Computed values

GLLB-SC run on IrN2 (iridium pernitride) (P21/c), -0.5% [010] uniaxial strain finished: directionally averaged hole effective mass (harmonic mean) = 0.393 m_e
r2SCAN+D3(BJ) run on C34H20F4O2 (P-1) (remark: doubtful) finished: directionally averaged hole effective mass (harmonic mean) = 2.116 m_e
r2SCAN+D3(BJ) run on C4OS5 (Pc), under 2 GPa finished: directionally averaged hole effective mass (harmonic mean) = 1.553 m_e
DFT (r2SCAN) run on BaAg2SnSe3Te (P1) finished: directionally averaged hole effective mass (harmonic mean) = 0.373 m_e, 50th-percentile optical transition energy = 4.495 eV
rev-vdW-DF2 run on H8TiAs2F6 (P-3m1) (remark: doubtful) finished: directionally averaged hole effective mass (harmonic mean) = 1.934 m_e
TASK run on TlGaF6 (R-3) (remark: doubtful) finished: directionally averaged hole effective mass (harmonic mean) = 2.926 m_e
DFT (LDA) run on CsBe4As3 (P4/mmm) finished: directionally averaged hole effective mass (harmonic mean) = 0.238 m_e
HLE16 run on Al2B2N3As (Imm2) finished: directionally averaged hole effective mass (harmonic mean) = 0.754 m_e